1. amorphous HfO2 with 6.7 OH per 100 Å² of surface, reaction WF6 → WF5* + F*, 1.19 nm² supercell, gas pressure 10 Pa: transition-state theory on r²SCAN+rVV10 (remark: this method missed its lab check on sticking probabilities; a higher saddle may lie on the way; includes a rearrangement of the surface; one patch of a glass that a learned potential made; other bonds change too; the product can fall back, so it assumes a further step that takes 1 s) log₁₀ of the net reaction rate per surface site (s⁻¹) at 150 °C, side reactions ignored -3.7, log₁₀ of the net reaction rate per surface site (s⁻¹) at 250 °C, side reactions ignored -2.9, log₁₀ of the net reaction rate per surface site (s⁻¹) at 350 °C, side reactions ignored -2.3, log₁₀ of the net reaction rate per surface site (s⁻¹) at 450 °C, side reactions ignored -1.9
2. amorphous Al2O3 with 7.2 OH per 100 Å² of surface, reaction [C5H7O2]* + Hf(NMe2)4 → NMe2* + [C5H7O2]Hf(NMe2)3* (Hf(NMe2)4 = tetrakis(dimethylamido)hafnium) at a full inhibitor layer of acetylacetone (enol) (bound by Hacac + OH* → C5H7O2* + H2O; 3.6 per nm²), less one molecule per cell,, 1.11 nm² supercell, gas pressure 10 Pa: transition-state theory on ωB97M-V//r²SCAN+rVV10 (remark: not checked against measurements; an unconfirmed saddle; one patch of a glass that a learned potential made; the product can fall back, so it assumes a further step that takes 1 s; the slab has a lower form; with estimated vibrations) log₁₀ of the net reaction rate per surface site (s⁻¹) at 150 °C, side reactions ignored -25.0, log₁₀ of the net reaction rate per surface site (s⁻¹) at 250 °C, side reactions ignored -24.1, log₁₀ of the net reaction rate per surface site (s⁻¹) at 350 °C, side reactions ignored -23.5